Relaxed structures from a DFT study of Pd on Ge's site at the 30° Shockley partial in Ge (Fd-3m)

They can include metastable forms and reference structures, such as a clean host or a free molecule. Learned potentials proposed many of the starting structures, and made any amorphous part.

The defect in the perfect supercell (Ge575Pd, charge -2), relaxed in r2SCAN:
576
Lattice="20.8635 -19.6703 0 20.8635 19.6703 0 0 0 16.0607" pbc="T T T"
Ge 20.862 -19.667 0.007
Ge 20.865 -17.21 0.003
Ge 23.182 -16.387 0
Ge 16.229 -13.934 0.004
Ge 18.546 -13.114 0
Ge 11.591 -10.656 0.004
Ge 13.909 -9.836 0.001
Ge 13.909 -7.377 -0.001
Ge 9.272 -6.554 0.002
Ge 9.272 -4.095 0.001
Ge 30.14 -4.093 0.009
Ge 37.097 -4.106 0.011
Ge 4.633 -3.275 0.005
Ge 11.589 -3.275 -0.002
Ge 4.637 -0.815 0.002
Ge 25.502 -0.822 -0.001
Ge 32.431 -0.756 0.048
Ge 39.411 -0.819 0.01
Ge 6.955 0.009 -0.001
Ge 27.82 0 0.002
Ge 34.767 0.003 0.014
Ge 27.818 2.458 0.005
Ge 34.773 2.459 0.012
Ge 23.182 3.278 0.001
Ge 30.135 3.282 0.011
Ge 37.09 3.279 0.007
Ge 23.181 5.738 0.001
Ge 30.134 5.739 0.007
Ge 18.546 6.559 -0.001
Ge 25.5 6.558 0.004
Ge 32.454 6.556 0.006
Ge 18.544 9.019 -0.001
Ge 25.5 9.017 0.004
Ge 20.863 9.836 0.004
Ge 27.817 9.838 0.005
Ge 20.868 12.295 0.009
Ge 27.819 12.297 0.004
Ge 23.184 13.114 0.007
Ge 23.179 15.573 0.007
Ge 18.542 16.395 0.015
Ge 32.425 -3.186 0.062
Ge 16.323 13.108 0.068
Ge 31.336 -7.345 1.931
Ge 33.676 -6.555 1.927
Ge 19.703 -16.392 2.011
Ge 19.707 -13.934 2.008
Ge 26.669 -13.922 1.998
Ge 15.068 -13.114 2.012
Ge 22.025 -13.112 2.004
Ge 15.069 -10.656 2.009
Ge 22.029 -10.653 2.001
Ge 28.996 -10.634 1.982
Ge 10.432 -9.834 2.011
Ge 17.386 -9.836 2.005
Ge 24.347 -9.832 1.995
Ge 31.316 -9.806 1.968
Ge 10.431 -7.375 2.009
Ge 17.385 -7.378 2.004
Ge 24.346 -7.373 1.997
Ge 12.748 -6.556 2.006
Ge 19.703 -6.561 2.001
Ge 26.666 -6.555 1.984
Ge 5.794 -4.094 2.012
Ge 12.748 -4.097 2.006
Ge 19.706 -4.103 2.001
Ge 26.657 -4.096 2.008
Ge 33.602 -4.095 2.022
Ge 8.112 -3.273 2.009
Ge 15.066 -3.277 2.003
Ge 22.023 -3.281 2.002
Ge 28.972 -3.277 2.006
Ge 35.927 -3.286 2.017
Ge 1.161 -0.817 2.014
Ge 8.115 -0.813 2.006
Ge 15.067 -0.818 2.002
Ge 22.024 -0.822 2.004
Ge 28.974 -0.817 2.015
Ge 35.927 -0.827 2.019
Ge 3.478 0.006 2.011
Ge 10.432 0.01 2.003
Ge 17.387 -0.003 2.002
Ge 24.342 -0.002 2.006
Ge 31.279 0.04 2.047
Ge 38.245 -0.003 2.016
Ge 3.482 2.464 2.007
Ge 10.435 2.47 1.998
Ge 17.387 2.455 2.002
Ge 24.342 2.457 2.008
Ge 31.283 2.486 2.037
Ge 38.249 2.455 2.014
Ge 5.799 3.288 2.003
Ge 12.751 3.298 1.994
Ge 19.705 3.278 2.005
Ge 26.66 3.279 2.012
Ge 33.611 3.28 2.019
Ge 19.705 5.737 2.006
Ge 26.659 5.738 2.012
Ge 33.613 5.737 2.016
Ge 12.753 5.762 1.983
Ge 8.124 6.575 1.991
Ge 15.075 6.574 1.995
Ge 22.023 6.558 2.01
Ge 28.977 6.56 2.015
Ge 15.067 9.037 1.971
Ge 22.024 9.017 2.011
Ge 28.977 9.018 2.013
Ge 17.394 9.837 2.014
Ge 24.342 9.838 2.013
Ge 24.344 12.297 2.015
Ge 19.752 13.113 2.043
Ge 26.661 13.117 2.013
Ge 19.707 15.572 2.021
Ge 22.022 16.394 2.018
Ge 17.454 12.292 2.058
Ge 20.864 -17.213 4.018
Ge 23.182 -16.39 4.015
Ge 16.227 -13.937 4.019
Ge 23.187 -13.931 4.011
Ge 18.544 -13.116 4.016
Ge 25.505 -13.107 4.006
Ge 11.591 -10.655 4.02
Ge 18.546 -10.657 4.013
Ge 25.511 -10.648 4.003
Ge 13.908 -9.835 4.017
Ge 20.865 -9.836 4.009
Ge 27.831 -9.826 3.994
Ge 13.906 -7.377 4.013
Ge 20.862 -7.378 4.009
Ge 27.837 -7.367 3.988
Ge 9.274 -6.554 4.018
Ge 16.221 -6.558 4.009
Ge 23.181 -6.559 4.004
Ge 30.165 -6.555 3.959
Ge 9.272 -4.095 4.016
Ge 16.226 -4.099 4.01
Ge 23.18 -4.1 4.012
Ge 30.14 -4.096 4.011
Ge 37.085 -4.102 4.029
Ge 4.636 -3.274 4.021
Ge 11.589 -3.274 4.013
Ge 18.545 -3.285 4.007
Ge 25.497 -3.279 4.014
Ge 32.462 -3.283 4.039
Ge 4.638 -0.815 4.018
Ge 11.591 -0.814 4.011
Ge 18.548 -0.829 4.006
Ge 25.498 -0.82 4.017
Ge 32.45 -0.822 4.033
Ge 39.405 -0.824 4.025
Ge 6.955 0.007 4.015
Ge 13.908 0.007 4.007
Ge 20.863 -0.002 4.01
Ge 27.816 0.001 4.02
Ge 34.771 -0.006 4.029
Ge 6.958 2.466 4.011
Ge 13.909 2.467 4.003
Ge 20.865 2.456 4.011
Ge 27.816 2.461 4.022
Ge 34.77 2.453 4.026
Ge 9.276 3.29 4.007
Ge 16.23 3.279 4.007
Ge 23.183 3.278 4.014
Ge 30.128 3.296 4.04
Ge 37.088 3.274 4.022
Ge 16.228 5.739 4.002
Ge 23.183 5.737 4.016
Ge 30.13 5.75 4.032
Ge 9.28 5.75 4.001
Ge 11.598 6.575 3.996
Ge 18.549 6.555 4.016
Ge 25.501 6.56 4.019
Ge 32.453 6.558 4.023
Ge 11.598 9.035 3.985
Ge 18.55 9.012 4.018
Ge 25.503 9.018 4.019
Ge 13.921 9.85 3.99
Ge 20.869 9.836 4.022
Ge 27.82 9.839 4.021
Ge 13.906 12.31 3.991
Ge 20.896 12.295 4.043
Ge 27.821 12.298 4.02
Ge 16.234 13.108 4.03
Ge 23.204 13.115 4.036
Ge 23.183 15.574 4.026
Ge 18.541 16.387 4.029
Ge 20.86 19.669 4.022
Ge 19.701 -16.396 6.026
Ge 19.705 -13.937 6.023
Ge 26.664 -13.928 6.015
Ge 15.066 -13.118 6.027
Ge 22.023 -13.114 6.019
Ge 15.067 -10.659 6.024
Ge 22.026 -10.655 6.016
Ge 28.985 -10.645 6.006
Ge 10.432 -9.833 6.028
Ge 17.384 -9.837 6.02
Ge 24.344 -9.834 6.011
Ge 10.433 -7.375 6.026
Ge 17.378 -7.379 6.016
Ge 24.346 -7.375 6.008
Ge 31.3 -7.367 5.989
Ge 12.749 -6.556 6.022
Ge 19.693 -6.56 6.011
Ge 26.669 -6.558 6
Ge 33.626 -6.566 6.024
Ge 5.795 -4.094 6.029
Ge 12.749 -4.097 6.021
Ge 19.701 -4.102 6.017
Ge 26.662 -4.099 6.019
Ge 8.112 -3.274 6.025
Ge 15.066 -3.277 6.017
Ge 22.018 -3.28 6.017
Ge 28.983 -3.283 6.022
Ge 35.928 -3.291 6.045
Ge 1.156 -0.821 6.03
Ge 8.114 -0.815 6.022
Ge 15.067 -0.819 6.015
Ge 22.02 -0.821 6.019
Ge 28.977 -0.823 6.026
Ge 35.925 -0.831 6.039
Ge 3.474 0.001 6.026
Ge 10.432 0.006 6.019
Ge 17.39 -0.011 6.011
Ge 24.337 0.001 6.022
Ge 31.298 -0.01 6.045
Ge 38.243 -0.008 6.035
Ge 17.392 2.442 6.007
Ge 3.478 2.46 6.023
Ge 10.434 2.465 6.015
Ge 24.339 2.46 6.024
Ge 31.293 2.452 6.037
Ge 38.246 2.451 6.03
Ge 5.796 3.283 6.019
Ge 12.752 3.286 6.013
Ge 19.707 3.274 6.019
Ge 26.656 3.282 6.027
Ge 33.611 3.272 6.035
Ge 12.752 5.745 6.007
Ge 19.709 5.732 6.021
Ge 26.658 5.741 6.028
Ge 33.611 5.732 6.03
Ge 8.119 6.565 6.011
Ge 15.073 6.559 6.01
Ge 22.026 6.555 6.024
Ge 28.973 6.568 6.035
Ge 15.066 9.021 6.003
Ge 22.029 9.014 6.026
Ge 28.976 9.024 6.032
Ge 10.442 9.843 6.001
Ge 17.388 9.834 6.023
Ge 24.346 9.837 6.028
Ge 17.381 12.294 6.043
Ge 24.358 12.296 6.038
Ge 19.704 13.109 6.036
Ge 26.67 13.117 6.033
Ge 19.698 15.569 6.039
Ge 22.017 16.39 6.033
Ge 33.606 -4.106 6.056
Ge 20.86 -17.217 8.034
Ge 23.178 -16.394 8.03
Ge 16.225 -13.941 8.034
Ge 23.182 -13.935 8.027
Ge 18.542 -13.119 8.031
Ge 25.5 -13.112 8.023
Ge 11.591 -10.656 8.035
Ge 18.544 -10.66 8.027
Ge 25.503 -10.653 8.019
Ge 13.909 -9.836 8.032
Ge 20.861 -9.838 8.023
Ge 27.822 -9.833 8.017
Ge 13.908 -7.377 8.03
Ge 20.85 -7.379 8.014
Ge 27.818 -7.374 8.013
Ge 9.277 -6.554 8.035
Ge 16.224 -6.557 8.027
Ge 23.162 -6.558 8.005
Ge 30.142 -6.563 8.006
Ge 9.273 -4.096 8.032
Ge 16.225 -4.098 8.026
Ge 23.179 -4.099 8.022
Ge 30.135 -4.103 8.034
Ge 4.63 -3.277 8.037
Ge 11.59 -3.276 8.029
Ge 18.544 -3.281 8.025
Ge 25.497 -3.278 8.024
Ge 4.633 -0.819 8.034
Ge 11.591 -0.818 8.026
Ge 18.545 -0.824 8.025
Ge 25.498 -0.82 8.027
Ge 39.4 -0.83 8.044
Ge 6.952 0.003 8.03
Ge 13.909 0.001 8.023
Ge 20.863 -0.002 8.027
Ge 27.817 0.002 8.03
Ge 34.768 2.445 8.043
Ge 6.955 2.462 8.027
Ge 13.91 2.458 8.02
Ge 20.863 2.456 8.028
Ge 27.817 2.46 8.033
Ge 9.273 3.284 8.024
Ge 16.236 3.257 8.01
Ge 23.181 3.278 8.031
Ge 30.136 3.278 8.042
Ge 37.086 3.269 8.039
Ge 9.276 5.743 8.021
Ge 16.238 5.707 8.002
Ge 23.182 5.737 8.033
Ge 30.135 5.738 8.038
Ge 11.594 6.564 8.017
Ge 18.548 6.552 8.025
Ge 25.5 6.559 8.035
Ge 32.454 6.555 8.038
Ge 11.593 9.023 8.017
Ge 18.55 9.012 8.029
Ge 25.502 9.017 8.036
Ge 13.917 9.831 8.016
Ge 20.867 9.834 8.03
Ge 27.818 9.842 8.038
Ge 20.863 12.293 8.043
Ge 27.825 12.3 8.04
Ge 23.182 13.113 8.038
Ge 23.174 15.571 8.042
Ge 18.531 16.38 8.049
Ge 20.855 19.664 8.038
Ge 37.075 -4.112 8.06
Ge 32.462 -3.307 8.085
Ge 32.45 -0.841 8.057
Ge 34.768 -0.016 8.052
Ge 13.892 12.292 8.056
Ge 16.218 13.098 8.056
Ge 19.697 -16.4 10.043
Ge 19.701 -13.941 10.038
Ge 26.66 -13.932 10.031
Ge 15.066 -13.118 10.042
Ge 22.019 -13.118 10.034
Ge 15.068 -10.659 10.039
Ge 22.021 -10.659 10.03
Ge 28.982 -10.649 10.026
Ge 10.432 -9.834 10.042
Ge 17.386 -9.838 10.036
Ge 24.337 -9.836 10.026
Ge 10.435 -7.375 10.042
Ge 17.385 -7.378 10.034
Ge 24.309 -7.377 10.009
Ge 31.289 -7.368 10.023
Ge 12.751 -6.556 10.039
Ge 19.702 -6.56 10.03
Ge 26.614 -6.557 9.998
Ge 5.793 -4.095 10.044
Ge 12.749 -4.097 10.037
Ge 19.704 -4.101 10.032
Ge 26.654 -4.098 10.03
Ge 8.111 -3.276 10.04
Ge 15.067 -3.277 10.035
Ge 22.022 -3.281 10.032
Ge 28.974 -3.275 10.039
Ge 1.151 -0.826 10.047
Ge 8.112 -0.818 10.037
Ge 15.068 -0.818 10.033
Ge 22.023 -0.822 10.034
Ge 28.973 -0.819 10.037
Ge 3.469 -0.002 10.041
Ge 10.43 0.002 10.034
Ge 17.387 -0.003 10.033
Ge 24.341 -0.001 10.037
Ge 38.243 2.444 10.047
Ge 3.475 2.456 10.038
Ge 10.431 2.46 10.031
Ge 17.387 2.455 10.031
Ge 24.341 2.457 10.038
Ge 31.292 2.451 10.05
Ge 5.793 3.28 10.035
Ge 12.749 3.28 10.028
Ge 19.704 3.277 10.035
Ge 26.659 3.279 10.041
Ge 12.751 5.736 10.025
Ge 19.704 5.736 10.036
Ge 26.659 5.737 10.042
Ge 33.612 5.73 10.045
Ge 15.085 6.513 10.003
Ge 8.114 6.562 10.029
Ge 22.022 6.558 10.039
Ge 28.976 6.56 10.044
Ge 15.092 8.952 9.988
Ge 22.022 9.016 10.041
Ge 28.977 9.018 10.043
Ge 10.437 9.841 10.029
Ge 17.388 9.828 10.031
Ge 24.34 9.837 10.042
Ge 24.343 12.296 10.044
Ge 19.692 13.102 10.05
Ge 26.66 13.117 10.043
Ge 33.634 -6.616 10.12
Ge 33.598 -4.147 10.113
Ge 35.912 -3.308 10.078
Ge 35.919 -0.846 10.063
Ge 31.295 -0.009 10.062
Ge 38.236 -0.016 10.054
Ge 33.611 3.27 10.051
Ge 17.367 12.288 10.074
Ge 19.683 15.561 10.062
Ge 22.005 16.385 10.051
Ge 20.856 -17.223 12.05
Ge 23.174 -16.398 12.046
Ge 16.225 -13.941 12.05
Ge 23.179 -13.939 12.042
Ge 18.543 -13.118 12.046
Ge 25.496 -13.116 12.038
Ge 11.591 -10.656 12.049
Ge 18.545 -10.658 12.043
Ge 25.499 -10.658 12.033
Ge 13.909 -9.836 12.047
Ge 20.863 -9.837 12.04
Ge 27.812 -9.833 12.032
Ge 13.91 -7.377 12.046
Ge 20.861 -7.378 12.038
Ge 27.749 -7.377 11.997
Ge 9.273 -6.555 12.048
Ge 16.227 -6.558 12.043
Ge 23.178 -6.559 12.034
Ge 30.037 -6.56 11.98
Ge 9.272 -4.096 12.047
Ge 16.227 -4.098 12.042
Ge 23.181 -4.1 12.039
Ge 30.132 -4.105 12.036
Ge 11.59 -3.275 12.044
Ge 18.546 -3.281 12.041
Ge 25.5 -3.281 12.042
Ge 4.633 -0.819 12.049
Ge 11.59 -0.816 12.042
Ge 18.546 -0.823 12.041
Ge 25.501 -0.822 12.044
Ge 6.95 0.001 12.045
Ge 13.909 0.004 12.04
Ge 20.864 -0.002 12.042
Ge 27.82 -0.001 12.049
Ge 6.953 2.459 12.042
Ge 13.909 2.463 12.038
Ge 20.863 2.457 12.043
Ge 27.817 2.457 12.049
Ge 9.27 3.28 12.039
Ge 16.23 3.277 12.039
Ge 23.182 3.278 12.046
Ge 9.273 5.737 12.036
Ge 16.228 5.733 12.037
Ge 23.181 5.737 12.047
Ge 11.587 6.561 12.031
Ge 18.546 6.558 12.043
Ge 25.499 6.558 12.049
Ge 11.602 9.014 12.035
Ge 18.541 9.016 12.047
Ge 25.5 9.017 12.05
Ge 13.947 9.752 11.976
Ge 20.861 9.835 12.048
Ge 37.036 -4.148 12.1
Ge 4.631 -3.277 12.051
Ge 32.467 -3.326 12.148
Ge 32.446 -0.856 12.069
Ge 39.391 -0.843 12.063
Ge 34.761 -0.02 12.071
Ge 34.767 2.441 12.059
Ge 30.134 3.282 12.053
Ge 37.084 3.269 12.055
Ge 30.134 5.739 12.051
Ge 32.454 6.555 12.052
Ge 27.818 9.838 12.051
Ge 20.867 12.294 12.052
Ge 27.819 12.297 12.05
Ge 16.143 13.054 12.078
Ge 23.183 13.113 12.051
Ge 23.177 15.571 12.054
Ge 18.498 16.362 12.071
Ge 20.847 19.657 12.054
Ge 13.833 12.154 12.173
Ge 31.347 -7.253 13.883
Ge 26.665 -13.927 14.045
Ge 22.023 -13.114 14.049
Ge 22.026 -10.655 14.047
Ge 29.007 -10.631 14.03
Ge 24.343 -9.833 14.042
Ge 31.31 -9.733 14.006
Ge 17.386 -7.378 14.05
Ge 24.338 -7.374 14.044
Ge 19.703 -6.559 14.047
Ge 26.654 -6.558 14.039
Ge 19.705 -4.101 14.048
Ge 26.663 -4.099 14.048
Ge 15.067 -3.277 14.05
Ge 22.023 -3.281 14.048
Ge 15.068 -0.818 14.048
Ge 22.024 -0.822 14.05
Ge 10.431 0.006 14.05
Ge 17.388 -0.002 14.048
Ge 10.434 2.465 14.047
Ge 17.388 2.455 14.047
Ge 5.794 3.283 14.049
Ge 12.751 3.289 14.045
Ge 12.754 5.748 14.039
Ge 8.117 6.576 14.038
Ge 15.076 6.56 14.048
Ge 15.062 9.012 14.039
Ge 19.7 -16.395 14.057
Ge 19.705 -13.936 14.053
Ge 15.067 -13.116 14.057
Ge 15.069 -10.657 14.054
Ge 10.432 -9.834 14.057
Ge 17.386 -9.837 14.051
Ge 10.432 -7.375 14.055
Ge 12.75 -6.556 14.053
Pd 33.609 -6.565 14.06
Ge 5.793 -4.095 14.057
Ge 12.749 -4.097 14.052
Ge 8.111 -3.275 14.055
Ge 28.983 -3.283 14.052
Ge 35.84 -3.328 14.099
Ge 35.918 -0.858 14.076
Ge 1.155 -0.823 14.059
Ge 8.113 -0.816 14.052
Ge 28.978 -0.824 14.057
Ge 3.472 0 14.056
Ge 24.343 -0.002 14.052
Ge 31.295 0.005 14.066
Ge 38.232 -0.012 14.068
Ge 38.246 2.449 14.062
Ge 3.477 2.459 14.053
Ge 24.341 2.457 14.054
Ge 31.29 2.46 14.061
Ge 19.705 3.279 14.051
Ge 26.659 3.279 14.057
Ge 33.611 3.274 14.063
Ge 19.703 5.737 14.052
Ge 26.658 5.738 14.057
Ge 33.613 5.733 14.059
Ge 22.022 6.558 14.054
Ge 28.976 6.56 14.059
Ge 22.021 9.017 14.056
Ge 28.976 9.018 14.058
Ge 17.381 9.839 14.054
Ge 24.34 9.837 14.057
Ge 17.388 12.3 14.066
Ge 24.343 12.296 14.059
Ge 19.705 13.106 14.058
Ge 26.659 13.116 14.058
Ge 19.696 15.566 14.067
Ge 22.013 16.388 14.061
Ge 33.517 -4.198 14.223
Ge 14.021 12.416 15.937
Ge 25.513 -10.645 16.047
Ge 27.831 -9.818 16.035
Ge 27.846 -7.358 16.038
Ge 30.18 -6.553 15.957
Ge 9.288 5.763 16.043
Ge 11.603 6.612 16.034
Ge 11.619 9.085 16.006
Ge 13.937 9.936 16.027
Ge 23.187 -13.929 16.057
Ge 25.505 -13.105 16.052
Ge 18.548 -10.656 16.059
Ge 20.866 -9.837 16.055
Ge 20.863 -7.379 16.055
Ge 16.226 -6.558 16.058
Ge 23.18 -6.558 16.053
Ge 16.227 -4.099 16.057
Ge 23.183 -4.099 16.056
Ge 18.546 -3.281 16.056
Ge 25.502 -3.281 16.056
Ge 11.591 -0.816 16.057
Ge 18.546 -0.823 16.056
Ge 13.909 0.005 16.055
Ge 20.865 -0.002 16.057
Ge 6.961 2.47 16.056
Ge 13.91 2.464 16.052
Ge 20.864 2.457 16.058
Ge 9.279 3.299 16.052
Ge 16.23 3.277 16.056
Ge 16.229 5.734 16.054
